formula, symmetry, system, theory, remark, result
WAl5, "P6322, No. 182", "V_Al, Wyckoff multiplicity 6, site symmetry .2.", RPBE + dilute-defect thermodynamics with r²SCAN vibrations, the same calculation in r2SCAN missed its lab check on diffusion in compounds, log10 of the equilibrium concentration per lattice site at 400 °C (stoichiometric crystal) -8.8; log10 of the equilibrium concentration per lattice site at 400 °C (0.2 at.% excess Al) -9.9; log10 of the equilibrium concentration per lattice site at 400 °C (0.2 at.% excess W) -7.4
YSi, "Cmcm, No. 63", Y_Si, PBEsol + dilute-defect thermodynamics with r²SCAN vibrations, not checked against measurements, log10 of the equilibrium concentration per lattice site at 400 °C (stoichiometric crystal) -33.0; log10 of the equilibrium concentration per lattice site at 400 °C (0.2 at.% excess Si) -47.5; log10 of the equilibrium concentration per lattice site at 400 °C (0.2 at.% excess Y) -5.1
LuAl2, "Fd-3m, No. 227", "Al_i, most stable open-site configuration found, dumbbells excluded", RPBE + dilute-defect thermodynamics with r²SCAN vibrations, not checked against measurements, log10 of the equilibrium concentration per lattice site at 400 °C (stoichiometric crystal) -25.3; log10 of the equilibrium concentration per lattice site at 400 °C (0.2 at.% excess Al) -23.0; log10 of the equilibrium concentration per lattice site at 400 °C (0.2 at.% excess Lu) -27.7
NbSi2, "P6222, No. 180", V_Nb, PBEsol + dilute-defect thermodynamics with r²SCAN vibrations, the same calculation in r2SCAN missed its lab check on diffusion in compounds, log10 of the equilibrium concentration per lattice site at 400 °C (stoichiometric crystal) -18.2; log10 of the equilibrium concentration per lattice site at 400 °C (0.2 at.% excess Nb) -32.0; log10 of the equilibrium concentration per lattice site at 400 °C (0.2 at.% excess Si) -5.0
ScSi, "Cmcm, No. 63", V_Sc, r²SCAN + dilute-defect thermodynamics with r²SCAN vibrations, this method missed its lab check on diffusion in compounds, log10 of the equilibrium concentration per lattice site at 400 °C (stoichiometric crystal) -15.2; log10 of the equilibrium concentration per lattice site at 400 °C (0.2 at.% excess Sc) -28.0; log10 of the equilibrium concentration per lattice site at 400 °C (0.2 at.% excess Si) -6.4
Al3Ru2, "I4/mmm, No. 139", "Ru_Al, Wyckoff multiplicity 2, site symmetry 4/mmm", PBEsol + dilute-defect thermodynamics with r²SCAN vibrations, not checked against measurements; uses lower magnetic states in which it wasn't relaxed, log10 of the equilibrium concentration per lattice site at 400 °C (stoichiometric crystal) -14.6; log10 of the equilibrium concentration per lattice site at 400 °C (0.2 at.% excess Al) -26.0; log10 of the equilibrium concentration per lattice site at 400 °C (0.2 at.% excess Ru) -3.3
Ta2Si, I4/mcm, Si vacancy, PBEsol + dilute-defect thermodynamics with r²SCAN vibrations, the same calculation in r2SCAN missed its lab check on diffusion in compounds, log10 of the equilibrium concentration per lattice site at 400 °C (stoichiometric crystal) -17.3; log10 of the equilibrium concentration per lattice site at 400 °C (0.2 at.% excess Si) -27.1; log10 of the equilibrium concentration per lattice site at 400 °C (0.2 at.% excess Ta) -4.1
AuAl, P21/m, "interstitial Al, Al-Al dumbbell on Al's site, oriented about ⟨010⟩, cell with β = 92°", PBEsol + dilute-defect thermodynamics with r²SCAN vibrations, not checked against measurements, log10 of the equilibrium concentration per lattice site at 400 °C (stoichiometric crystal) -13.9; log10 of the equilibrium concentration per lattice site at 400 °C (0.2 at.% excess Al) -11.9; log10 of the equilibrium concentration per lattice site at 400 °C (0.2 at.% excess Au) -16.0
TiSi, "Pnma, No. 62", Ti_Si, PBEsol + dilute-defect thermodynamics with r²SCAN vibrations, not checked against measurements, log10 of the equilibrium concentration per lattice site at 400 °C (stoichiometric crystal) -23.3; log10 of the equilibrium concentration per lattice site at 400 °C (0.2 at.% excess Si) -43.3; log10 of the equilibrium concentration per lattice site at 400 °C (0.2 at.% excess Ti) -2.7
AlZr3, "Pm-3m, No. 221", "Al_i, most stable open-site configuration found, dumbbells excluded", r²SCAN + dilute-defect thermodynamics with r²SCAN vibrations, not checked against measurements, log10 of the equilibrium concentration per lattice site at 400 °C (stoichiometric crystal) -25.0; log10 of the equilibrium concentration per lattice site at 400 °C (0.2 at.% excess Al) -22.8; log10 of the equilibrium concentration per lattice site at 400 °C (0.2 at.% excess Zr) -27.2
Ni2Al3, P-3m1, "interstitial Al, in an open site, not as a dumbbell, lowest such form found", PBEsol + dilute-defect thermodynamics with r²SCAN vibrations, not checked against measurements, log10 of the equilibrium concentration per lattice site at 400 °C (stoichiometric crystal) -4.2; log10 of the equilibrium concentration per lattice site at 400 °C (0.2 at.% excess Al) -3.5; log10 of the equilibrium concentration per lattice site at 400 °C (0.2 at.% excess Ni) -5.1
Al3Os2, "I4/mmm, No. 139", Al_Os, RPBE + dilute-defect thermodynamics with r²SCAN vibrations, not checked against measurements; uses lower magnetic states in which it wasn't relaxed, log10 of the equilibrium concentration per lattice site at 400 °C (stoichiometric crystal) -10.5; log10 of the equilibrium concentration per lattice site at 400 °C (0.2 at.% excess Al) -2.7; log10 of the equilibrium concentration per lattice site at 400 °C (0.2 at.% excess Os) -18.3
Al3Zr4, "P6/mmm, No. 191", V_Al, RPBE + dilute-defect thermodynamics with r²SCAN vibrations, the same calculation in r2SCAN missed its lab check on diffusion in compounds, log10 of the equilibrium concentration per lattice site at 400 °C (stoichiometric crystal) -14.1; log10 of the equilibrium concentration per lattice site at 400 °C (0.2 at.% excess Al) -18.0; log10 of the equilibrium concentration per lattice site at 400 °C (0.2 at.% excess Zr) -10.1
Pt2Si, "I4/mmm, No. 139", "Si_i, most stable open-site configuration found, dumbbells excluded", PBEsol + dilute-defect thermodynamics with r²SCAN vibrations, not checked against measurements, log10 of the equilibrium concentration per lattice site at 400 °C (stoichiometric crystal) -18.4; log10 of the equilibrium concentration per lattice site at 400 °C (0.2 at.% excess Pt) -26.2; log10 of the equilibrium concentration per lattice site at 400 °C (0.2 at.% excess Si) -7.0
HfAl, Cmcm, "interstitial Al, in an open site, not as a dumbbell, lowest such form found", RPBE + dilute-defect thermodynamics with r²SCAN vibrations, not checked against measurements, log10 of the equilibrium concentration per lattice site at 400 °C (stoichiometric crystal) -21.6; log10 of the equilibrium concentration per lattice site at 400 °C (0.2 at.% excess Al) -18.8; log10 of the equilibrium concentration per lattice site at 400 °C (0.2 at.% excess Hf) -24.5
OsSi, "Pm-3m, No. 221", Si_Os, r²SCAN + dilute-defect thermodynamics with r²SCAN vibrations, not checked against measurements; uses lower magnetic states in which it wasn't relaxed, log10 of the equilibrium concentration per lattice site at 400 °C (stoichiometric crystal) -22.9; log10 of the equilibrium concentration per lattice site at 400 °C (0.2 at.% excess Os) -31.0; log10 of the equilibrium concentration per lattice site at 400 °C (0.2 at.% excess Si) -14.7
Al3Pd2, "P-3m1, No. 164", V_Pd, RPBE + dilute-defect thermodynamics with r²SCAN vibrations, the same calculation in r2SCAN missed its lab check on diffusion in compounds, log10 of the equilibrium concentration per lattice site at 400 °C (stoichiometric crystal) -6.7; log10 of the equilibrium concentration per lattice site at 400 °C (0.2 at.% excess Al) -6.2; log10 of the equilibrium concentration per lattice site at 400 °C (0.2 at.% excess Pd) -7.5
VAl3, "I4/mmm, No. 139", "v_Al, D022, mult. 4, site sym. -4m2", PBEsol + dilute-defect thermodynamics with r²SCAN vibrations, the same calculation in r2SCAN missed its lab check on diffusion in compounds, log10 of the equilibrium concentration per lattice site at 400 °C (stoichiometric crystal) -14.4; log10 of the equilibrium concentration per lattice site at 400 °C (0.2 at.% excess Al) -16.5; log10 of the equilibrium concentration per lattice site at 400 °C (0.2 at.% excess V) -12.8
Ni3Si, Pm-3m, Ni vacancy, RPBE + dilute-defect thermodynamics with r²SCAN vibrations, the same calculation in r2SCAN missed its lab check on diffusion in compounds; uses lower magnetic states in which it wasn't relaxed, log10 of the equilibrium concentration per lattice site at 400 °C (stoichiometric crystal) -9.4; log10 of the equilibrium concentration per lattice site at 400 °C (0.2 at.% excess Ni) -10.6; log10 of the equilibrium concentration per lattice site at 400 °C (0.2 at.% excess Si) -8.3
OsAl, Pm-3m, "interstitial Al, Al-Al dumbbell on Al's site, oriented about ⟨110⟩", RPBE + dilute-defect thermodynamics with r²SCAN vibrations, not checked against measurements; uses lower magnetic states in which it wasn't relaxed, log10 of the equilibrium concentration per lattice site at 400 °C (stoichiometric crystal) -37.7; log10 of the equilibrium concentration per lattice site at 400 °C (0.2 at.% excess Al) -35.7; log10 of the equilibrium concentration per lattice site at 400 °C (0.2 at.% excess Os) -39.7
Al3Lu, Pm-3m, Al on Lu's site, PBEsol + dilute-defect thermodynamics with r²SCAN vibrations, not checked against measurements, log10 of the equilibrium concentration per lattice site at 400 °C (stoichiometric crystal) -11.5; log10 of the equilibrium concentration per lattice site at 400 °C (0.2 at.% excess Al) -2.7; log10 of the equilibrium concentration per lattice site at 400 °C (0.2 at.% excess Lu) -22.0
Zr2Si, "I4/mcm, No. 140", Zr_Si, r²SCAN + dilute-defect thermodynamics with r²SCAN vibrations, not checked against measurements; uses lower magnetic states in which it wasn't relaxed, log10 of the equilibrium concentration per lattice site at 400 °C (stoichiometric crystal) -23.5; log10 of the equilibrium concentration per lattice site at 400 °C (0.2 at.% excess Si) -38.9; log10 of the equilibrium concentration per lattice site at 400 °C (0.2 at.% excess Zr) -2.7
PdSi, "Pnma, No. 62", Si_Pd, RPBE + dilute-defect thermodynamics with r²SCAN vibrations, not checked against measurements, log10 of the equilibrium concentration per lattice site at 400 °C (stoichiometric crystal) -8.1; log10 of the equilibrium concentration per lattice site at 400 °C (0.2 at.% excess Pd) -15.3; log10 of the equilibrium concentration per lattice site at 400 °C (0.2 at.% excess Si) -2.8
NbAl3, "I4/mmm, No. 139", "V_Al, D022, mult. 4, site sym. -4m2", r²SCAN + dilute-defect thermodynamics with r²SCAN vibrations, this method missed its lab check on diffusion in compounds, log10 of the equilibrium concentration per lattice site at 400 °C (stoichiometric crystal) -18.4; log10 of the equilibrium concentration per lattice site at 400 °C (0.2 at.% excess Al) -22.0; log10 of the equilibrium concentration per lattice site at 400 °C (0.2 at.% excess Nb) -15.7
Al3Hf, I4/mmm, "Al on Hf's site, D022 structure", r²SCAN + dilute-defect thermodynamics with r²SCAN vibrations, not checked against measurements, log10 of the equilibrium concentration per lattice site at 400 °C (stoichiometric crystal) -15.8; log10 of the equilibrium concentration per lattice site at 400 °C (0.2 at.% excess Al) -2.7; log10 of the equilibrium concentration per lattice site at 400 °C (0.2 at.% excess Hf) -21.1
ZrAl3, "Pm-3m, No. 221", Al_Zr, r²SCAN + dilute-defect thermodynamics with r²SCAN vibrations, not checked against measurements, log10 of the equilibrium concentration per lattice site at 400 °C (stoichiometric crystal) -11.9; log10 of the equilibrium concentration per lattice site at 400 °C (0.2 at.% excess Al) -7.8; log10 of the equilibrium concentration per lattice site at 400 °C (0.2 at.% excess Zr) -16.2
Cu3Al, Pmmn, "Cu vacancy, site of multiplicity 4 and symmetry m.., with the a axis shorter than b", r²SCAN + dilute-defect thermodynamics with r²SCAN vibrations, this method missed its lab check on diffusion in compounds, log10 of the equilibrium concentration per lattice site at 400 °C (stoichiometric crystal) -7.9; log10 of the equilibrium concentration per lattice site at 400 °C (0.2 at.% excess Al) -7.8; log10 of the equilibrium concentration per lattice site at 400 °C (0.2 at.% excess Cu) -8.0
Al2Pt, "Fm-3m, No. 225", V_Pt, PBEsol + dilute-defect thermodynamics with r²SCAN vibrations, the same calculation in r2SCAN missed its lab check on diffusion in compounds, log10 of the equilibrium concentration per lattice site at 400 °C (stoichiometric crystal) -12.1; log10 of the equilibrium concentration per lattice site at 400 °C (0.2 at.% excess Al) -9.9; log10 of the equilibrium concentration per lattice site at 400 °C (0.2 at.% excess Pt) -13.2
Al3Pt2, "P-3m1, No. 164", Al_Pt, RPBE + dilute-defect thermodynamics with r²SCAN vibrations, not checked against measurements, log10 of the equilibrium concentration per lattice site at 400 °C (stoichiometric crystal) -11.8; log10 of the equilibrium concentration per lattice site at 400 °C (0.2 at.% excess Al) -2.7; log10 of the equilibrium concentration per lattice site at 400 °C (0.2 at.% excess Pt) -24.0
Ru2Si, Pnma, "interstitial Si, Si-Ru dumbbell on Ru's site, oriented about ⟨001⟩", r²SCAN + dilute-defect thermodynamics with r²SCAN vibrations, not checked against measurements, log10 of the equilibrium concentration per lattice site at 400 °C (stoichiometric crystal) -20.4; log10 of the equilibrium concentration per lattice site at 400 °C (0.2 at.% excess Ru) -23.6; log10 of the equilibrium concentration per lattice site at 400 °C (0.2 at.% excess Si) -17.2
W5Si3, I4/mcm, "Si vacancy, site of multiplicity 4 and symmetry 422", PBEsol + dilute-defect thermodynamics with r²SCAN vibrations, the same calculation in r2SCAN missed its lab check on diffusion in compounds, log10 of the equilibrium concentration per lattice site at 400 °C (stoichiometric crystal) -8.1; log10 of the equilibrium concentration per lattice site at 400 °C (0.2 at.% excess Si) -11.8; log10 of the equilibrium concentration per lattice site at 400 °C (0.2 at.% excess W) -6.3
AlZr, "Cmcm, No. 63", V_Zr, PBEsol + dilute-defect thermodynamics with r²SCAN vibrations, the same calculation in r2SCAN missed its lab check on diffusion in compounds, log10 of the equilibrium concentration per lattice site at 400 °C (stoichiometric crystal) -21.2; log10 of the equilibrium concentration per lattice site at 400 °C (0.2 at.% excess Al) -18.3; log10 of the equilibrium concentration per lattice site at 400 °C (0.2 at.% excess Zr) -24.1